Au5Nb3 (Im-3m, cubic) by LDA (remark: doubtful: the cell and its end members may not have kept one structure) → energy of mixing from Nb and Au in the Im-3m structure 124.9 meV/atom